| Compound | Symmetry | System | Theory | Net spin moment of the cell [μB] | Largest spin moment on one atom [μB] |
|---|---|---|---|---|---|
| ScAlNb2O8 | Cm | neutral Nb_i defect, 36-atom cell | optB88-vdW | 1.002 | 0.391 |